PBEsol predicts that MgMoCu2 in P4/mmm has a bulk modulus of 133 GPa.